First-principles data

Crystal; Symmetry; Method; Electronic density of states at the Fermi level N(EF) [per eV per atom]
Sr6Ge2NS; P21/c; r²SCAN+rVV10; 0.57
Ga9MgY2; P4/mmm, no. 123; DFT (r2SCAN); 0.38
Rh5Sc3B2; P4/mbm, no. 127; DFT (r2SCAN); 0.36
Ca2Ir3Ga; R-3m; DFT (r2SCAN); 0.65
RuFeVSi; F-43m, no. 216; DFT (r2SCAN); 0.50
In4Cu2Sr3; C2/m, no. 12; DFT (r2SCAN); 0.47
InCu2Ca8; C2/m, no. 12; DFT (r2SCAN); 0.60
ZnFe2Zr2; Immm, no. 71; DFT (r2SCAN); 0.80